Computed values

## La2Ir2RuNi [C2/m]
vdW-DF-C09 results
remark: doubtful: it includes the strain energy of another functional's geometry
La2Ru3Ni–La2Ir3Ni mixing energy (R-3m endmembers as reference): 5.031 meV atom⁻¹